First-principles data

Compound	Case	Method	Average distance from each atom to its closest neighbor [Å]	Film thickness (nucleus to nucleus) [Å]	Shortest interatomic distance d_min [Å]
hexagonal MoSi2 (0001) surface	d_slab = 11.0 Å	PBE	2.509	8.902	2.454